r²SCAN gives Al-site Bi in Al<sub>7</sub>BN<sub>8</sub> (Cm) (atomically ordered alloy, substitution at the 4b Wyckoff site, 4 neighbouring N atoms, average site–N distance 1.88 Å) a local moment on the Bi atom (charge -1, in its PAW sphere) of 0.23 μB.
r²SCAN predicts that Bi on Ca's site in CaF2 (Fm-3m) has a local moment on the Bi atom (charge +2, in its PAW sphere) of 0.22 μB and a local moment on the Bi atom (charge -2, in its PAW sphere) of 0.55 μB.